| compound | space group | case | functional | remark | result |
|---|---|---|---|---|---|
| amorphous gallium zinc oxide with an atomic Ga:Zn ratio of 1:5 | - | O atom (bonded to 4 Zn; to 5 Zn without the defect; 3.74 Å from the defect) at interstitial H (charge -1; as a hydroxyl; nearest metals Zn at 2.3 Å, Zn at 2.4 Å, Zn at 2.6 Å, Ga at 2.6 Å and Zn at 2.6 Å) | r2SCAN | such values missed their lab check; a learned potential made the glass; metals trap two of the electrons, and in HSE06 such forms are almost never as stable as charge +1; includes a lasting rearrangement of the glass; the sign means little, as η is near 1 | ¹⁷O quadrupolar coupling constant C_Q 2.04 MHz; asymmetry ηQ of the quadrupole coupling tensor 0.99 |
| first transition state in the aqueous cleavage of the Si-N bond of SiCl(OH)2-NHSiH3 (a cluster model of nitride with leftover Cl) by two HF | - | 3 further explicit waters, etchant at 1 mol/L, its parts already together, associative path; at this point: Si-F forms and 2 H transfers | B3LYP-D4/C-PCM | - | Si–N(leaving group) distance 1.704 Å; magnitude of the imaginary vibrational frequency 179 cm^-1; bond-forming Si–F distance 2.240 Å; ∠(forming bond, bond to LG) 80 ° |
| gaseous TiPh(OMe)3 | - | name: trimethoxo(phenyl)titanium | ωB97X-D3(BJ) | - | zero-point vibrational energy (ZPVE) 5.898 eV |
| a-InGaZnO₄ obtained at a quenching rate of 270 K ps⁻¹ | - | O atom (bonded to 1 In and 3 Zn; 3.99 Å from the defect) at an O vacancy with one H 3.5 Å away (charge -1; as H on metal; the missing O was bonded to 1 In and 3 Zn; the metals nearest to the vacant site are In at 1.6 Å, In at 1.8 Å, Zn at 2.0 Å, Zn at 3.6 Å and In at 3.9 Å) | LAK on r2SCAN geometries | such values missed their lab check; a learned potential made the glass; metals trap two of the electrons, and in HSE06 such forms are almost never as stable as charge +1; includes a lasting rearrangement of the glass | ¹⁷O quadrupolar coupling constant C_Q 2.01 MHz |
| Al₂Cu | #140 | random substitution of aluminum by titanium, defect-to-lattice-site ratio 6.2:100, corresponding to 9% of the aluminum positions | r2SCAN on PBEsol geometries | - | DOS at EF 0.38 states/(eV atom) |
| magnesium substituting for cobalt at the coincidence interface between Si-terminated CoSi₂(111) and N-terminated WC-type TaN(0001) | - | substituting for Co 0.8 Å from the interface plane, one solute atom per 0.86 nm², matched at 7:12 surface cells, rotated by 10.9°, TaN strained by -2.2% and -2.2% | r2SCAN | not checked against measurements; an idealized interface, with no sites tried inside the TaN; may depend strongly on the coverage; a lower structure may exist; the clean interface may be only metastable; the solute relaxes over 1 Å off that site | segregation energy from its most stable form, off the lattice sites beside an empty Co site, in bulk CoSi2 (negative if bound) -3.07 eV |
| amorphous Hf2Si2O5N2 | - | one N2 molecule, at one cell's lowest site, centred 2.4 Å from the nearest atom of the undisturbed glass, closest contact N to Hf 2.51 Å | PBE0-D3(BJ) on r2SCAN+rVV10 geometries | not checked against measurements; a learned potential made the glass | binding energy of the dissolved species in the host (free gas as zero, negative if bound) 0.14 eV |
| H-saturated Ge(111) (one H bonded to each top Ge atom) after 0.8 HF per nm² have been adsorbed | - | 1.25 nm² surface cell | r2SCAN+rVV10 | a rebuilt layer, which a real surface needn't reach; from a provisional projection | pre-modification mean ICOHP of the Ge-Ge back bonds that survive, at surface Ge that becomes bonded to 1 added F -5.29 eV; final-state average ICOHP of the unbroken back bonds to Ge of surface Ge atoms having 1 added F neighbors -5.26 eV |
| monoclinic HfO2 | P21/c | Sn on Hf's site next to interstitial N, in its lowest form at each charge | DD-r2SCAN | not checked against measurements | relaxation volume for q = -1, EF at the VBM 3.5 Å³; relaxation volume for q = -1, EF at the CBM 2.3 Å³; biaxial strain coefficient of the formation energy ((001) plane, tensile strain positive) in charge state -1, Fermi energy at the valence-band maximum -141 meV/%; strain sensitivity of the charged-state formation energy at the VBM, q = -1, uniaxial tensile stress along [100], signed per unit tensile strain -44 meV/% |
| θ-Al₂O₃ | - | complex of a Mg-on-Al substitution and a Si-on-Al substitution, charge 0, C1 symmetry, atom: the defect's Si, with 4 O as neighbours | r2SCAN | - | highest single-atom vibrational wavenumber with all other atoms frozen 712 cm^-1; Einstein wavenumber along the intermediate principal axis (all other atoms fixed) 652 cm^-1; single-atom vibrational frequency in the softest direction with all other atoms frozen 597 cm^-1 |
| pristine Al(111) | - | O atom (in C3NiO3; bonded to C; one of 3 alike) of the adsorbed product of the step Ni(CO)4 → Ni(CO)3* + CO*, areal coverage of 0.91 per square nanometer | PBEsol ΔSCF on r2SCAN+rVV10 geometries | its lab check passed, but had no case like this; the product may have lower forms | O 1s binding energy (referenced to the Fermi level, calibrated to one measured line) 532.96 eV |
| HfB₂ | #191 | vacancy-mediated Li diffusion, replacing hafnium, with a hafnium-site vacancy as its partner | RPBE on r2SCAN geometries | not checked against measurements; activation energies built on it missed their lab check | in-plane migration barrier, (001) plane 4.72 eV; Em (3D), upper bound 8.42 eV; highest transition-state energy among the impurity hops, referenced to the ground-state impurity–vacancy complex 1.40 eV |
| yttrium and vanadium co-doped Hf₀.₅Zr₀.₅O₂, antipolar orthorhombic phase (Pbca), at 9.38% and 9.38% of cation sites, respectively | - | fully relaxed, single Hf₁₃Zr₁₃Y₃V₃O₆₄ SQS | LDA | not checked against measurements | min(apc, bpc, cpc) 4.955 Å; pseudocubic lattice parameter bpc, with apc ≤ bpc ≤ cpc 5.013 Å; maximum pseudocubic lattice parameter 5.180 Å |
| thermal ALD of Pt on Pt(111) from Pt(acac)2, then O2, then NH3 | - | doses: 10 Pa for 2 s then 100 Pa for 10 s then 100 Pa for 10 s, with 5 s purges, acac: acetylacetonate | a mean-field microkinetic model on rev-vdW-DF2 (worse than guessing on published processes) | this model missed its lab check; the model has no sink for the precursor's carbon, so any that stays limits growth; no sign that the precursor is stable; the precursor may go on decomposing, so the real window may end far lower; the film may be impure | maximum deposition temperature within the ALD window, scanned from 50 to 400 °C 400 °C |
| wurtzite AlN | P63mc | Mg on Al's site next to Ti on Al's site, charge +1, spin 1/2, about Cs symmetry, nucleus: Al with 4 N at 1.89 Å, 2.87 Å from the atom with the most spin | r2SCAN on HSE06 geometries | - | e²qQ/h of ²⁷Al 1.27 MHz; spin density integrated over the atom's Voronoi cell -0.004 electrons |
| AlCl₃ adsorbed on Al/Cu-terminated η2-CuAl(001) (axes b < c < a) | - | - | detailed balance with unit sticking on r2SCAN+rVV10//rev-vdW-DF2 | the same calculation in rev-vdW-DF2 missed its lab check on binding energies | log10 k_des(200 °C) in s⁻¹ -8.1; log10 k_des(300 °C) in s⁻¹ -3.8; log10 k_des(400 °C) in s⁻¹ -0.9 |